DFT results

Compound	Symmetry	Method	a [Å]	b lattice parameter [Å]	Unit cell dimension c [Å]
monoclinic Ru3Rh2CoAl6	C2/m	DFT-r2SCAN	7.238	12.53	4.177